Computed values

Q: What does DD-RSH-CAM, as a correction to r2SCAN give for the (201) surface of Sr2BeSi2O7 (P-421m) (against: Si) (remark: about 1.1 eV less on a face of like energy)?
A: The depth of the valence band maximum below the vacuum level from DD-RSH-CAM is 9.49 eV and the EA (DD-RSH-CAM) is 0.39 eV.